Calculated properties

With r2SCAN+rVV10, we obtain for a P atom (bonded to 3 Cl, and to Ru of the surface) of intact adsorbed PCl3 on bare Ru(0001) (coverage 0.99 per nm²) (remark: at best metastable, as a reacted form is lower) a minimum bond distance r_min(P–Cl) of 2.05 Å, a P-Cl bond length (max) of 2.21 Å, a phosphorus–ruthenium bond distance to the surface of 2.13 Å and a vertical position with respect to the top non-H surface atom prior to adsorption of 2.1 Å.